{"formula": "monoclinic HfO2", "sg": "P21/c", "case": "Ca on Hf's site next to Sr on Hf's site", "xc": "DFT (r2SCAN)", "E_bind (Ca_Hf′′ + Sr_Hf′′ -> (Ca_Hf-Sr_Hf)′′′′, positive means attraction) [eV]": -0.77}